First-principles data

| compound | case | functional | remark | interlayer shear mode of rigid layers [cm-1] | interlayer breathing mode of rigid layers [cm-1] |
|---|---|---|---|---|---|
| bilayer of BiTeI (Te-Bi-I from the bottom) on BiTeI (I-Bi-Te from the bottom) in AcB CbA stacking | sites labeled bottom to top, uppercase for anions and lowercase for cations | rev-vdW-DF2 | not checked against measurements | 10.6 | 22.2 |